Calculated properties

| Crystal | Space group | System | Functional | Result |
|---|---|---|---|---|
| tetragonal FeAl2 | I4/mmm | at the lattice parameters of RuAl2 | DFT-PBEsol | mean NN distance 2.564 angstrom; mean bond length between the Fe site and its 14 nearest neighbours 2.773 angstrom |
| tetragonal ordered Ge0.1Si0.9 | I-4 | -2.4% (001) biaxial strain, out-of-plane dimension fixed | DFT-PBEsol | mean NN distance 2.318 angstrom; minimum first-shell distance around Si 2.314 angstrom; maximum first-shell Si–neighbour separation r_max 2.357 angstrom |
| ZrTiSeS3O2 | - | atomically thin sheet, biaxial in-plane strain ε = +4% | DFT-PBEsol | mean NN distance 2.070 angstrom; distance between the outermost atomic planes 5.921 angstrom; minimum first-shell distance around O 1.723 angstrom; maximum first-shell O–neighbour separation r_max 1.849 angstrom |
| orthorhombic germanium monosulfide (GeS) | Pnma | at the lattice parameters of SnS | rev-vdW-DF2 | mean NN distance 2.419 angstrom; mean bond length between the Ge site and its 3 nearest neighbours 2.519 angstrom |
| Au2CuClBr2 | P3m1 | on the lattice of Ag2CuClBr2 | DFT-PBE | mean NN distance 2.743 angstrom; mean bond length between the Au site and its 6 nearest neighbours 2.890 angstrom |
| titania-B | - | +1.6% (001) biaxial strain, out-of-plane dimension fixed | DFT-PBE | mean NN distance 1.879 angstrom; minimum first-shell distance around O 1.780 angstrom; maximum first-shell O–neighbour separation r_max 2.169 angstrom |
| InSbTe2Se | - | atomically thin sheet, at the lattice parameters of BiSbTe2Se | DFT-r2SCAN | mean NN distance 2.922 angstrom; distance between the outermost atomic planes 6.852 angstrom; mean bond length between the In site and its 6 nearest neighbours 2.949 angstrom |
| WC-type tungsten mononitride | - | +2.4% (0001) biaxial strain, out-of-plane dimension fixed | DFT-PBE | mean NN distance 2.235 angstrom; minimum first-shell distance around W 2.235 angstrom; maximum first-shell W–neighbour separation r_max 2.235 angstrom |
| monoclinic Sn5Ge5Si2 | Cm | applied [100]–[010] shear of +3.6% | DFT-PBE | mean NN distance 2.548 angstrom; minimum first-shell distance around Ge 2.455 angstrom; maximum first-shell Ge–neighbour separation r_max 2.741 angstrom |
| tetragonal LaAlSi | I41md | +2.4% (001) biaxial strain, out-of-plane dimension fixed | DFT (LDA) | mean NN distance 2.707 angstrom; minimum first-shell distance around La 3.244 angstrom; maximum first-shell La–neighbour separation r_max 3.309 angstrom |
| Mo3AlC2 MAX phase | - | +2.4% (0001) biaxial strain, out-of-plane dimension fixed | DFT-r2SCAN | mean NN distance 2.253 angstrom; minimum first-shell distance around Mo 2.105 angstrom; maximum first-shell Mo–neighbour separation r_max 2.224 angstrom |
| hexagonal InY6Li | P-6m2 | at the lattice parameters of CaY6Li | DFT-PBE | mean NN distance 3.521 angstrom; mean bond length between the In site and its 12 nearest neighbours 3.563 angstrom |